Formula; Functional; Minimum adsorbate–surface Al–Ta distance [Å]; Nearest-neighbour distance from adsorbate Al to surface Al [Å]; Minimum adsorbate–surface N–Al distance [Å]; r(Al–Br) within the adsorbate [Å]; r(Al–N) within the adsorbate [Å]; r(C–N) within the adsorbate [Å]
Al(N(CH3)2)Br adsorbed on Al-terminated Al3Ta(110); rev-vdW-DF2; 2.63; 2.76; 2.04; 2.33; 1.95; 1.48